Simulation summary

r²SCAN predicts that boron trapped by the carbon vacancy in cubic niobium monocarbide in Fm-3m (remark: not checked against measurements) has a log10 of the vacancy concentration per host atom required to trap 50% of the B at 100 °C of -43.7, a log10 of the vacancy concentration per host atom required to trap 50% of the B at 400 °C of -24.0 and a log10 of the vacancy concentration per host atom required to trap 50% of the B at 800 °C of -14.9.
RPBE on rescaled r2SCAN geometries predicts that boron trapped by the carbon vacancy in hexagonal tungsten carbide in P-6m2 (remark: not checked against measurements) has a log10 of the vacancy concentration per host atom required to trap 50% of the B at 100 °C of -34.8, a log10 of the vacancy concentration per host atom required to trap 50% of the B at 400 °C of -19.5 and a log10 of the vacancy concentration per host atom required to trap 50% of the B at 800 °C of -12.3.